NbCo4Cu (F-43m), Ir substituting for Co, 1 in 16 / vdW-DF / density of states within about 0.4 eV of the Fermi level 1.252 states/eV per atom / spin polarisation near the Fermi level -47.36 % / net spin moment of the cell 11.95 μB / largest spin moment on one atom 0.925 μB
AuCu$_6$Sn$_5$ intermetallic (P$\bar{6}$m2, No. 187), neutral Au antisite on the Sn site (Au$_{\mathrm{Sn}}$) (site 3 of 3), 36-atom host supercell / r2SCAN+SOC / density of states within about 0.4 eV of the Fermi level 0.356 states/eV per atom
RuRhAl12 (Amm2), neutral Rh-on-Al antisite (next to 10 Al and 1 Ru), 28-atom cell / PBEsol / density of states within about 0.4 eV of the Fermi level 0.297 states/eV per atom
pyrite-type RuO$_2$, Ag substituting for Ru (Ag$_{\mathrm{Ru}}$), 1/8 substitution / PBEsol / density of states within about 0.4 eV of the Fermi level 0.563 states/eV per atom